## α-cristobalite SiO2(101) with 4.9 single silanols per nm², C atom (in C8H23N4Ta; bonded to 2 H and N) of the adsorbed product of the step O-Ta(NMe2)4* + H → O-Ta(NMe2)3(NMeCH2)* + H2 (earlier: Ta(NMe2)5 binds at O-H and loses NMe2 as HNMe2), coverage 0.61 per nm²
PBEsol ΔSCF on r2SCAN+rVV10 geometries results
remark: its lab check passed, but had no case like this; the product may have lower forms
core-level C 1s binding energy (from the vacuum level of the adsorbate-free surface, calibrated to one measured line): 289.89 eV

## clean (-111)-oriented monoclinic HfO2 surface, C atom (bonded to 3 H and Si; one of 3 alike) of intact adsorbed SiMe3(OMe), at a coverage of 0.76/nm²
PBEsol ΔSCF on r2SCAN+rVV10 geometries results
remark: its lab check passed, but had no case like this
core-level C 1s binding energy (from the vacuum level of the adsorbate-free surface, calibrated to one measured line): 290.19 eV

## bare alpha-Al2O3 (1-102), C atom (bonded to 3 H and O) of intact adsorbed MeOH, at a coverage of 0.82/nm²
PBEsol ΔSCF on r2SCAN+rVV10 geometries results
core-level C 1s binding energy (from the vacuum level of the adsorbate-free surface, calibrated to one measured line): 291.97 eV